First-principles data

EAM (force field) run on CuAl5 (No. 47) finished: lowest zone-center optical phonon frequency (negative if imaginary) = 97.89 cm-1
SevenNet-0 (machine-learned potential) run on KTlS (No. 11) finished: lowest zone-center optical phonon frequency (negative if imaginary) = 33.59 cm-1
PBEsol run on V4CuTe8 (No. 216) finished: lowest zone-center optical phonon frequency (negative if imaginary) = 68.44 cm-1
SevenNet-l3i5 (machine-learned potential) run on SrCuO6I (No. 149) finished: lowest zone-center optical phonon frequency (negative if imaginary) = 108.1 cm-1
PBEsol run on GaAl4As2Sb3 (Cm) finished: lowest zone-center optical phonon frequency (negative if imaginary) = 50.57 cm-1
PBEsol run on Au6CuAl2 (Fmmm) finished: lowest zone-center optical phonon frequency (negative if imaginary) = 44.52 cm-1
PBEsol run on MnNi4Ge (No. 12) finished: lowest zone-center optical phonon frequency (negative if imaginary) = 152.9 cm-1
EAM (force field) run on TaNiCu (P-6m2) finished: lowest zone-center optical phonon frequency (negative if imaginary) = 10.26 cm-1
PBEsol run on Pb3S2Se (No. 11) (remark: doubtful: it relaxed to a cell whose proportions differ from the given one's by over 8%) finished: lowest zone-center optical phonon frequency (negative if imaginary) = 31.01 cm-1
PBEsol run on CsTlO2 (No. 166) finished: lowest zone-center optical phonon frequency (negative if imaginary) = 52.19 cm-1
PBEsol run on Pt3Cu2 (No. 83) finished: lowest zone-center optical phonon frequency (negative if imaginary) = 87.98 cm-1
PBEsol run on NaBH3 (No. 2) finished: lowest zone-center optical phonon frequency (negative if imaginary) = 82.38 cm-1
PBEsol run on Pt3Pd7 (No. 12) finished: lowest zone-center optical phonon frequency (negative if imaginary) = 69.14 cm-1
PBEsol run on Ag5Cu (No. 8) finished: lowest zone-center optical phonon frequency (negative if imaginary) = 49.04 cm-1
PBEsol run on La2Zn2In (P4/mbm) finished: lowest zone-center optical phonon frequency (negative if imaginary) = 47.16 cm-1
PBEsol run on CsFeGaF6 (No. 149) finished: lowest zone-center optical phonon frequency (negative if imaginary) = 47.79 cm-1
SevenNet-0 (machine-learned potential) run on BaPtNiAl5 (Imm2) finished: lowest zone-center optical phonon frequency (negative if imaginary) = 23.33 cm-1
MACE-MPA-0 (machine-learned potential) run on FeCoPt4Ni2 (I4/mmm) finished: lowest zone-center optical phonon frequency (negative if imaginary) = 77.61 cm-1
PET-OMAD-S (machine-learned potential) run on GaAl4PAs4 (Cm) finished: lowest zone-center optical phonon frequency (negative if imaginary) = 64.73 cm-1
SevenNet-l3i5 (machine-learned potential) run on ScMn4P2 (No. 136) finished: lowest zone-center optical phonon frequency (negative if imaginary) = 136.1 cm-1
rVV10 run on MgZnBi (C2/m) finished: lowest zone-center optical phonon frequency (negative if imaginary) = 31.85 cm-1
PBEsol run on Ta4AuSiC2 (P-6m2) finished: lowest zone-center optical phonon frequency (negative if imaginary) = 65.15 cm-1
rVV10 run on InSbS (No. 12) finished: lowest zone-center optical phonon frequency (negative if imaginary) = 45.47 cm-1
SevenNet-l3i5+D3(BJ) (machine-learned potential) run on Rb2LiRhBr6 (No. 164) finished: lowest zone-center optical phonon frequency (negative if imaginary) = 24.21 cm-1
MACE-MPA-0 (machine-learned potential) run on Mg3Pd2In (No. 123) finished: lowest zone-center optical phonon frequency (negative if imaginary) = 61.94 cm-1
r2SCAN run on CrMn2Ni (Fm-3m) (remark: doubtful) finished: lowest zone-center optical phonon frequency (negative if imaginary) = 149.0 cm-1
PBEsol run on LiLa2NbO6 (P21/c) finished: lowest zone-center optical phonon frequency (negative if imaginary) = 69.00 cm-1
PBEsol run on Fe2CoPdNi2 (No. 12) finished: lowest zone-center optical phonon frequency (negative if imaginary) = 123.0 cm-1
EAM (force field) run on PdAu4Ag3 (No. 139) finished: lowest zone-center optical phonon frequency (negative if imaginary) = 59.74 cm-1
MACE-MPA-0 (machine-learned potential) run on PdNiIn2 (No. 225) finished: lowest zone-center optical phonon frequency (negative if imaginary) = 95.52 cm-1
PBEsol run on Pt4Cu5Al (No. 2) finished: lowest zone-center optical phonon frequency (negative if imaginary) = 72.32 cm-1
SevenNet-0 (machine-learned potential) run on Y5Ir4Ni (No. 123) finished: lowest zone-center optical phonon frequency (negative if imaginary) = 28.76 cm-1